## amorphous InGaZnO4 of low density (5.24 g/cm³), In atom (bonded to 6 O at 2.13 to 2.35 Å), defect-free, quenched sample 7
HSE06 on r²SCAN geometries results
remark: such values missed their lab check, which had only other elements; a learned potential made the glass
indium-115 quadrupolar coupling C_Q: -173 MHz